Computed values

With Stillinger-Weber (force field), we obtain for Zn3SSeTe (P3m1, no. 156) a bulk modulus K of 91 GPa.
Calculations on InAlNSb (R3m) with PET-OMAD-S (machine-learned potential) yield a bulk modulus K of 70 GPa.